Calculated properties

B2O3 (boron oxide) (R-3c) by r2SCAN+rVV10 shifted to the HSE06 gap → direct absorption edge (α = 1 μm⁻¹) 6.89 eV, computed absorption edge offset above Eg 0.25 eV, direct absorption edge (α = 10 μm⁻¹) 7.39 eV, coefficient of direct absorption for 589 nm light 0.00 per μm, theoretical maximum power conversion efficiency of a 0.5 μm thick solar cell from direct absorption 0.0 %
KAgP2O6 (P21/c) by r2SCAN shifted to the HSE06 gap → direct absorption edge (α = 1 μm⁻¹) 5.62 eV, computed absorption edge offset above Eg 0.84 eV, direct absorption edge (α = 10 μm⁻¹) 7.96 eV, coefficient of direct absorption for 589 nm light 0.00 per μm, theoretical maximum power conversion efficiency of a 0.5 μm thick solar cell from direct absorption 0.0 %
CdC7H2O6·3H2O (P1) by r2SCAN shifted to the HSE06 gap → direct absorption edge (α = 1 μm⁻¹) 4.48 eV, computed absorption edge offset above Eg 0.11 eV, direct absorption edge (α = 10 μm⁻¹) 4.76 eV, coefficient of direct absorption for 589 nm light 0.00 per μm, theoretical maximum power conversion efficiency of a 0.5 μm thick solar cell from direct absorption 0.0 %
BaPb2F6 (C2/m) by r2SCAN shifted to the HSE06 gap → direct absorption edge (α = 1 μm⁻¹) 5.32 eV, computed absorption edge offset above Eg 0.18 eV, direct absorption edge (α = 10 μm⁻¹) 5.58 eV, coefficient of direct absorption for 589 nm light 0.00 per μm, theoretical maximum power conversion efficiency of a 0.5 μm thick solar cell from direct absorption 0.0 %
C12H20N10O6Zn (P-1) by r2SCAN+rVV10 shifted to the HSE06 gap → direct absorption edge (α = 1 μm⁻¹) 4.65 eV, computed absorption edge offset above Eg 0.03 eV, direct absorption edge (α = 10 μm⁻¹) 4.96 eV, coefficient of direct absorption for 589 nm light 0.00 per μm, theoretical maximum power conversion efficiency of a 0.5 μm thick solar cell from direct absorption 0.0 %
CoSnF4 (C2) by r2SCAN+U shifted to the HSE06 gap → direct absorption edge (α = 1 μm⁻¹) 4.33 eV, computed absorption edge offset above Eg 0.14 eV, direct absorption edge (α = 10 μm⁻¹) 4.42 eV, coefficient of direct absorption for 589 nm light 0.00 per μm, theoretical maximum power conversion efficiency of a 0.5 μm thick solar cell from direct absorption 0.0 %
La6MgGe2S14 (P3) by r2SCAN shifted to the HSE06 gap → direct absorption edge (α = 1 μm⁻¹) 3.29 eV, computed absorption edge offset above Eg 0.45 eV, direct absorption edge (α = 10 μm⁻¹) 3.59 eV, coefficient of direct absorption for 589 nm light 0.00 per μm, theoretical maximum power conversion efficiency of a 0.5 μm thick solar cell from direct absorption 2.5 %
BaBiNbO6 (P-31c) by r2SCAN shifted to the HSE06 gap → direct absorption edge (α = 1 μm⁻¹) 3.05 eV, computed absorption edge offset above Eg 0.20 eV, direct absorption edge (α = 10 μm⁻¹) 3.78 eV, coefficient of direct absorption for 589 nm light 0.00 per μm, theoretical maximum power conversion efficiency of a 0.5 μm thick solar cell from direct absorption 4.0 %
PbCu2MnCl6 (R-3) by r2SCAN+U shifted to the HSE06 gap → direct absorption edge (α = 1 μm⁻¹) 3.83 eV, computed absorption edge offset above Eg 0.12 eV, direct absorption edge (α = 10 μm⁻¹) 4.04 eV, coefficient of direct absorption for 589 nm light 0.00 per μm, theoretical maximum power conversion efficiency of a 0.5 μm thick solar cell from direct absorption 0.2 %
Rb5TlF6 (C2/m) by r2SCAN shifted to the HSE06 gap with spin–orbit coupling → direct absorption edge (α = 1 μm⁻¹) 5.75 eV, computed absorption edge offset above Eg 0.02 eV, direct absorption edge (α = 10 μm⁻¹) 5.75 eV, coefficient of direct absorption for 589 nm light 0.00 per μm, theoretical maximum power conversion efficiency of a 0.5 μm thick solar cell from direct absorption 0.0 %
Li5Mn3Fe2O10 (P-1) by r2SCAN+U shifted to the HSE06 gap → direct absorption edge (α = 1 μm⁻¹) 2.92 eV, computed absorption edge offset above Eg 0.00 eV, direct absorption edge (α = 10 μm⁻¹) 3.01 eV, coefficient of direct absorption for 589 nm light 0.00 per μm, theoretical maximum power conversion efficiency of a 0.5 μm thick solar cell from direct absorption 5.5 %
Cs3CrF6 (C2/m) by r2SCAN+U shifted to the HSE06 gap → direct absorption edge (α = 1 μm⁻¹) 7.96 eV, computed absorption edge offset above Eg 1.98 eV, direct absorption edge (α = 10 μm⁻¹) 8.57 eV, coefficient of direct absorption for 589 nm light 0.00 per μm, theoretical maximum power conversion efficiency of a 0.5 μm thick solar cell from direct absorption 0.0 %
C10H20CuN2O6 (P21/c) by r2SCAN+rVV10 shifted to the HSE06 gap → direct absorption edge (α = 1 μm⁻¹) 5.74 eV, computed absorption edge offset above Eg 1.46 eV, direct absorption edge (α = 10 μm⁻¹) 6.48 eV, coefficient of direct absorption for 589 nm light 0.00 per μm, theoretical maximum power conversion efficiency of a 0.5 μm thick solar cell from direct absorption 0.0 %
K2Ge(IO3)6 (R-3) by r2SCAN shifted to the HSE06 gap → direct absorption edge (α = 1 μm⁻¹) 4.70 eV, computed absorption edge offset above Eg 0.17 eV, direct absorption edge (α = 10 μm⁻¹) 4.84 eV, coefficient of direct absorption for 589 nm light 0.00 per μm, theoretical maximum power conversion efficiency of a 0.5 μm thick solar cell from direct absorption 0.0 %
K3GdI6 (C2) by r2SCAN+rVV10 shifted to the HSE06 gap → direct absorption edge (α = 1 μm⁻¹) 4.44 eV, computed absorption edge offset above Eg 0.19 eV, direct absorption edge (α = 10 μm⁻¹) 5.45 eV, coefficient of direct absorption for 589 nm light 0.00 per μm, theoretical maximum power conversion efficiency of a 0.5 μm thick solar cell from direct absorption 0.0 %
C10H12N2O4Zn (P2/c) by r2SCAN+rVV10 shifted to the HSE06 gap → direct absorption edge (α = 1 μm⁻¹) 4.69 eV, computed absorption edge offset above Eg 0.04 eV, direct absorption edge (α = 10 μm⁻¹) 4.75 eV, coefficient of direct absorption for 589 nm light 0.00 per μm, theoretical maximum power conversion efficiency of a 0.5 μm thick solar cell from direct absorption 0.0 %